Simulation summary

Formula  Space group  Case  Method  Calculated band-gap energy [eV]
Mg2Cd3S2Se3  Cm  (010) surface, 8.4 Å film  HSE06  2.97
ScPt4Au  F-43m, #216  -  HSE06  0.00